crystal  case  functional  remark  result
gas-phase reaction ZnEt2(CO) → ZnEt2 + CO  -  ωB97M-V//PBE0-D3(BJ)  not checked against measurements; a ligand is only loosely held  bond dissociation energy at 298 K (as an enthalpy) 6.2 kJ/mol; ΔG_rxn at 298 K and 1 bar -25 kJ/mol; ΔG_rxn at 500 K and 1 bar -49 kJ/mol; ΔG_rxn at 700 K and 1 bar -74 kJ/mol
the gas-phase reaction TiF(OH)3 → Ti(OH)3 + F  -  r²SCAN-D4//PBE0-D3(BJ)  -  bond dissociation energy at 298 K (as an enthalpy) 587.1 kJ/mol
gas-phase reaction SiH3(iBu) → SiH3 + iBu  -  PBE0-D3(BJ)  -  bond dissociation energy at 298 K (as an enthalpy) 341.1 kJ/mol; ΔS_rxn at 298 K and 1 bar 172 J/(mol K)
gas-phase reaction MoCl5(NCO) → MoCl5 + NCO  -  PBE0-D3(BJ)  not checked against measurements  bond dissociation energy at 298 K (as an enthalpy) 164.6 kJ/mol; ΔS_rxn at 298 K and 1 bar 173 J/(mol K)
gas-phase reaction GeMe3(OMe) → GeMe2(OMe) + Me  -  ωB97M-V//PBE0-D3(BJ)  -  bond dissociation energy at 298 K (as an enthalpy) 334.2 kJ/mol; ΔG_rxn at 298 K and 1 bar 284 kJ/mol; ΔG_rxn at 500 K and 1 bar 250 kJ/mol; ΔG_rxn at 700 K and 1 bar 216 kJ/mol
the gas-phase reaction MoMe6 → MoMe5 + Me  -  r²SCAN-D4//PBE0-D3(BJ)  -  bond dissociation energy at 298 K (as an enthalpy) 89.8 kJ/mol
gas-phase reaction MoCl5(OtBu) → MoCl5 + OtBu  -  PBE0-D3(BJ)  not checked against measurements  bond dissociation energy at 298 K (as an enthalpy) 190.0 kJ/mol; ΔS_rxn at 298 K and 1 bar 185 J/(mol K)
the gas-phase reaction Ta(vinyl)Cl4 → TaCl4 + vinyl  -  ωB97M(2)//PBE0-D3(BJ)  not checked against measurements  bond dissociation energy at 298 K (as an enthalpy) 268.4 kJ/mol
gas-phase reaction Co(C2H4)(CO)2(NO) → Co(C2H4)(CO)(NO) + CO  -  PBE0-D3(BJ)  this method missed its lab check; the functionals disagree widely  bond dissociation energy at 298 K (as an enthalpy) 101.1 kJ/mol; ΔS_rxn at 298 K and 1 bar 151 J/(mol K)
gas-phase reaction GaH2(OH) → GaH(OH) + H  -  ωB97M-V//PBE0-D3(BJ) in PySCF  not checked against measurements  bond dissociation energy at 298 K (as an enthalpy) 331.4 kJ/mol
gas-phase reaction PH2Br → PH2 + Br  -  r²SCAN-D4//PBE0-D3(BJ)  -  bond dissociation energy at 298 K (as an enthalpy) 264.1 kJ/mol
the gas-phase reaction MnI(CO)5 → Mn(CO)5 + I  -  CCSD(T)//PBE0-D3(BJ)  a large T1 diagnostic  bond dissociation energy at 298 K (as an enthalpy) 233.0 kJ/mol
gas-phase reaction Si(NMe2)2(OH)2 → Si(NMe2)(OH)2 + NMe2  -  PBE0-D3(BJ)  not checked against measurements  bond dissociation energy at 298 K (as an enthalpy) 396.1 kJ/mol; ΔS_rxn at 298 K and 1 bar 194 J/(mol K)
gas-phase reaction RhBr2 → RhBr + Br  -  CCSD(T)//PBE0-D3(BJ)  not checked against measurements; spin-orbit coupling is treated only roughly; the program warned about an electronic state  bond dissociation energy at 298 K (as an enthalpy) 201.4 kJ/mol
gas-phase reaction SiCl3(hmds) → SiCl3 + hmds  hmds: bis(trimethylsilyl)amido  ωB97M(2)//PBE0-D3(BJ)  not checked against measurements  bond dissociation energy at 298 K (as an enthalpy) 480.4 kJ/mol
gas-phase reaction Zn(OMe)2 → Zn(OMe) + OMe  -  ωB97M(2)//PBE0-D3(BJ)  not checked against measurements  bond dissociation energy at 298 K (as an enthalpy) 346.4 kJ/mol
the gas-phase reaction Te(nPr)Cl → TeCl + nPr  -  ωB97M(2)//PBE0-D3(BJ)  spin-orbit coupling is treated only roughly  bond dissociation energy at 298 K (as an enthalpy) 224.7 kJ/mol
gas-phase reaction GaH2(OH) → GaH2 + OH  -  r²SCAN-D4//PBE0-D3(BJ)  not checked against measurements  bond dissociation energy at 298 K (as an enthalpy) 439.4 kJ/mol
gas-phase reaction SiCpH3 → SiH3 + Cp  -  ωB97M-V//PBE0-D3(BJ)  not checked against measurements  bond dissociation energy at 298 K (as an enthalpy) 300.6 kJ/mol; ΔG_rxn at 298 K and 1 bar 248 kJ/mol; ΔG_rxn at 500 K and 1 bar 213 kJ/mol; ΔG_rxn at 700 K and 1 bar 179 kJ/mol
gas-phase reaction ScH3 → ScH2 + H  -  ωB97M(2)//PBE0-D3(BJ)  not checked against measurements  bond dissociation energy at 298 K (as an enthalpy) 291.4 kJ/mol
the gas-phase reaction MoF(OH)4 → Mo(OH)4 + F  -  r²SCAN-D4//PBE0-D3(BJ)  -  bond dissociation energy at 298 K (as an enthalpy) 477.4 kJ/mol
gas-phase reaction PMe2Br → PMe2 + Br  -  ωB97M(2)//PBE0-D3(BJ)  -  bond dissociation energy at 298 K (as an enthalpy) 297.0 kJ/mol
gas-phase reaction Hf(NHtBu)(NMe2)3 → Hf(NMe2)3 + NHtBu  -  ωB97M-V//PBE0-D3(BJ)  not checked against measurements  bond dissociation energy at 298 K (as an enthalpy) 430.2 kJ/mol; ΔG_rxn at 298 K and 1 bar 373 kJ/mol; ΔG_rxn at 500 K and 1 bar 331 kJ/mol; ΔG_rxn at 700 K and 1 bar 290 kJ/mol
gas-phase reaction Zn(Me-amd)2 → Zn(Me-amd) + Me-amd  Me-amd: N,N'-dimethylacetamidinato  ωB97M-V//PBE0-D3(BJ)  not checked against measurements; unsure, as CCSD(T) disagrees  bond dissociation energy at 298 K (as an enthalpy) 357.8 kJ/mol; ΔG_rxn at 298 K and 1 bar 301 kJ/mol; ΔG_rxn at 500 K and 1 bar 259 kJ/mol; ΔG_rxn at 700 K and 1 bar 217 kJ/mol
gas-phase reaction Sr(NMe2)2 → Sr(NMe2) + NMe2  -  CCSD(T)//PBE0-D3(BJ)  not checked against measurements  bond dissociation energy at 298 K (as an enthalpy) 251.2 kJ/mol
gas-phase reaction GeMe3Cl → GeMe2Cl + Me  -  CCSD(T)//PBE0-D3(BJ)  -  bond dissociation energy at 298 K (as an enthalpy) 339.4 kJ/mol
gas-phase reaction Nb(iPr)Cl4 → NbCl4 + iPr  -  r²SCAN-D4//PBE0-D3(BJ)  not checked against measurements  bond dissociation energy at 298 K (as an enthalpy) 134.5 kJ/mol
gas-phase reaction Si(OMe)3(acac) → Si(OMe)3 + acac  acac: acetylacetonato  PBE0-D3(BJ)  not checked against measurements  bond dissociation energy at 298 K (as an enthalpy) 413.3 kJ/mol; ΔS_rxn at 298 K and 1 bar 239 J/(mol K)
gas-phase reaction In(iPr-fmd)3 → In(iPr-fmd)2 + iPr-fmd  iPr-fmd: N,N'-diisopropylformamidinato  r²SCAN-D4//PBE0-D3(BJ)  not checked against measurements  bond dissociation energy at 298 K (as an enthalpy) 318.2 kJ/mol
gas-phase reaction TeH(NEt2) → TeH + NEt2  -  ωB97M-V//PBE0-D3(BJ)  not checked against measurements; spin-orbit coupling is treated only roughly  bond dissociation energy at 298 K (as an enthalpy) 156.9 kJ/mol; ΔG_rxn at 298 K and 1 bar 110 kJ/mol; ΔG_rxn at 500 K and 1 bar 79 kJ/mol; ΔG_rxn at 700 K and 1 bar 48 kJ/mol
gas-phase reaction ZnCl2(py) → ZnCl2 + pyridine  py: pyridine  ωB97M(2)//PBE0-D3(BJ)  not checked against measurements  bond dissociation energy at 298 K (as an enthalpy) 109.8 kJ/mol
gas-phase reaction Li(acac) → Li + acac  acac: acetylacetonato  ωB97M-V//PBE0-D3(BJ)  not checked against measurements  bond dissociation energy at 298 K (as an enthalpy) 485.2 kJ/mol; ΔG_rxn at 298 K and 1 bar 443 kJ/mol; ΔG_rxn at 500 K and 1 bar 414 kJ/mol; ΔG_rxn at 700 K and 1 bar 385 kJ/mol